{"compound": "(110) cubic CuCo2Nb surface", "space_group": "Fm-3m", "system": "t_film = 10.2 Å", "method": "r²SCAN-L", "density of states within about 0.2 eV of the Fermi level [states/eV per atom]": 0.781}
{"compound": "Nb6Mn5Ru", "space_group": "Immm", "system": "neutral Mn vacancy (site 1 of 3), 24-atom cell", "method": "HSEsol", "density of states within about 0.4 eV of the Fermi level [states/eV per atom]": 0.340}
{"compound": "(10-10) hexagonal CaSb surface", "space_group": "P63/mmc", "system": "t_film = 8.2 Å", "method": "HSE06 hybrid DFT", "remark": "doubtful: it includes the strain energy of another functional's geometry", "surface energy [J/m2]": 0.48}
{"compound": "L12 PdCu3", "space_group": "Pm-3m", "system": "Ge substituting for Pd, 1 in 8", "method": "r2SCAN meta-GGA", "lattice constant a [Å]": 3.670, "mean distance from the doped site to its 12 nearest neighbours [Å]": 2.588, "change in volume per atom [%]": -0.218}